Computed values

- bare W(110) versus amorphous Si3N4 with 4.3 NH2 and 4.3 NH per nm², initial uptake of HfCl4 after the inhibitor trimethylamine (100 Pa; a layer with a one-molecule gap in each cell wherever it stays), at 10 Pa precursor: transition-state theory on r2SCAN+rVV10 (no better than guessing on published processes) (remark: this method missed its lab check on sticking probabilities; first steps on ideal surfaces, not a film's selectivity; one patch of a glass that a learned potential made; the slab has a lower form; this approach missed its lab check on selectivity; uptake on Si3N4 may be too high; uptake on W(110) is rough) log10 uptake rate on W(110) minus log10 uptake rate on Si3N4 at 150 °C 0.0